| compound | symmetry | case | theory | workfunction [eV] |
|---|---|---|---|---|
| Fe2Al3 | I4/mmm | (103) surface, ending in Fe over Al | r2SCAN | 4.5 |